Simulation summary

Crystal & Symmetry & Functional & Net magnetic moment [μB per atom] & observed \\
\hline
CuNi$_{2}$Se$_{3}$ & P2$_{1}$/m & r²SCAN+rVV10 & 0.00 & - \\
Ni$_{8}$RhIr$_{2}$ & C2/m & r²SCAN & 0.78 & - \\
MnTi4(PO4)6 & R-3 & r²SCAN+U & 0.14 & - \\
Ba4Cu3SnO9 & Pm-3n & r²SCAN+U & 0.00 & - \\
Ni$_{3}$Ir$_{8}$ & C2/m & r²SCAN & 0.26 & - \\
BaCu$_{4}$TiO(PO$_{4}$)$_{4}$ & P42$_{1}$2 & r²SCAN+U & 0.00 & - \\
Rb$_{3}$VF$_{6}$ & P$\bar{1}$ & r²SCAN+U & 0.20 & - \\
Li$_{3}$MnV(PO$_{4}$)$_{2}$F$_{2}$ & P$\bar{1}$ & r²SCAN+U & 0.00 & - \\
CrTiTe$_{4}$ & P2/m & r²SCAN+rVV10 & 0.00 & - \\
CsRb$_{2}$CuCl$_{5}$ & I422 & r²SCAN+U+rVV10 & 0.11 & - \\
AgRhNpO$_{6}$ & P$\bar{3}$1c & r²SCAN & 0.00 & - \\
Sr4Mn3Ge3O15 & P63/m & r²SCAN+U & 0.44 & - \\
Eu$_{2}$Pt$_{2}$In & C2/c & r²SCAN & 2.81 & - \\
Sc$_{2}$HfIn & P2$_{1}$/m & r²SCAN & 0.27 & - \\
Sc$_{3}$RhO & I4/mcm & r²SCAN & 0.20 & - \\
C$_{20}$H$_{28}$CoN$_{4}$O$_{12}$ & P$\bar{1}$ & r²SCAN+rVV10 & 0.05 & - \\
CrB-type LaGa & Cmcm & r²SCAN & 0.04 & - \\
La$_{2}$NiSnO$_{6}$ & R$\bar{3}$ & r²SCAN+U & 0.00 & - \\
CsAgZnCl$_{5}$ & C2/c & r²SCAN+rVV10 & 0.00 & - \\
NaZnVCl$_{6}$ & P$\bar{3}$1c & r²SCAN+U & 0.00 & - \\
filled skutterudite LaFe$_{4}$As$_{12}$ & Im$\bar{3}$ & r²SCAN & 0.06 & saturation moment per atom = 0.00353 μB (filled skutterudite) \\
KCr$_{2}$F$_{12}$ & P$\bar{1}$ & r²SCAN+U+rVV10 & 0.07 & - \\
Tl$_{2}$InPuBr$_{6}$ & P2$_{1}$/c & r²SCAN+U & 0.50 & - \\
CuSnO(AsO$_{4}$) & C2/c & r²SCAN & 0.00 & - \\